Compound & Symmetry & System & Theory & Remark & Result \\
\hline
SrAg2Te2 & I4/mmm, tetragonal & neutral Ag-on-Sr antisite (AgSr), periodic cell with 25 atoms & optB88-vdW & - & theoretical electronic gap between occupied and empty levels 0.000 eV \\
Al2BiSbO8 & Cmmm, orthorhombic & - & hybrid DFT (HSE06) & - & theoretical electronic gap between occupied and empty levels 2.107 eV \\
La6SiGe2Se3 & P-1, triclinic & Sn substitutional on Ge (SnGe), 1-in-6 replacement & hybrid DFT (HSE06) & - & theoretical electronic gap between occupied and empty levels 0.000 eV \\
K2NaInBr4 & P2/m, monoclinic & Pb substitutional on Na (PbNa), 1-in-4 replacement & DD-r²SCANH & - & theoretical electronic gap between occupied and empty levels 2.685 eV; total magnetization of the cell 1 Bohr magnetons; maximum local spin moment 0.424 Bohr magnetons \\
Sn3GeS3Se5 & P3m1, trigonal & Cr substitutional on Sn (CrSn) (site 2 of 3), 1-in-12 replacement & rVV10 & doubtful: it relaxed to a cell whose proportions differ from the given one's by over 8% & theoretical electronic gap between occupied and empty levels 0.000 eV \\
C40 chromium disilicide & P6222, hexagonal & Cu substitutional on Si (CuSi), 1-in-18 replacement & N12-SX & - & theoretical electronic gap between occupied and empty levels 0.000 eV; total magnetization of the cell 3 Bohr magnetons; maximum local spin moment 0.714 Bohr magnetons \\
Sr2AgO2Br & R-3m, rhombohedral & Hg substitutional on Ag (HgAg), 1-in-4 replacement & CAM-B3LYP & - & theoretical electronic gap between occupied and empty levels 4.039 eV; total magnetization of the cell 1 Bohr magnetons; maximum local spin moment 0.256 Bohr magnetons \\
Ca3NbN3 & Cmcm, orthorhombic & C substitutional on N (CN) (6-fold site), 1-in-12 replacement & DFT (LDA) & - & theoretical electronic gap between occupied and empty levels 0.000 eV \\
corundum-type indium sulphide & - & Ge substitutional on S (GeS), 1-in-18 replacement & hybrid DFT (HSE06) & doubtful & theoretical electronic gap between occupied and empty levels 0.000 eV \\
Sn8Ge2S9Se & P1, triclinic & neutral Sn-on-S antisite (SnS) (site 5 of 9), periodic cell with 40 atoms & hybrid DFT (HSE06) & - & theoretical electronic gap between occupied and empty levels 0.000 eV \\
ordered PbS0.5Te0.5 & R-3m, rhombohedral & neutral Pb-on-Te antisite (PbTe), periodic cell with 32 atoms & hybrid DFT (HSE06) & doubtful: the moment doesn't fit the electron count, so bands are partly filled on this k-mesh & theoretical electronic gap between occupied and empty levels 0.000 eV; total magnetization of the cell 1.557 Bohr magnetons; maximum local spin moment 0.384 Bohr magnetons \\
In3Ga2Al2Sb7 & Cm, monoclinic & neutral Sb vacancy (VSb) (site 5 of 7), periodic cell with 42 atoms & PBEsol+D3(BJ) & - & theoretical electronic gap between occupied and empty levels 0.000 eV \\
silver aluminum oxide (AgAlO2) & P63/mmc, hexagonal & Mo substitutional on Ag (MoAg), 1-in-8 replacement & PBEsol+U & - & theoretical electronic gap between occupied and empty levels 0.000 eV \\
InAlPSb & R3m & neutral P vacancy (next to 3 Al and 1 In), 32-atom cell & DFT-PBEsol & - & theoretical electronic gap between occupied and empty levels 0.000 eV \\
Hg5ZnSeTe5 & P1 & neutral Zn interstitial, 36-atom cell & hybrid DFT (HSE06) & - & theoretical electronic gap between occupied and empty levels 0.000 eV \\
Mo3S5Se & P3m1, trigonal & As substitutional on S (AsS) (site 2 of 5), 1-in-20 replacement & hybrid DFT (HSE06) & - & theoretical electronic gap between occupied and empty levels 0.000 eV \\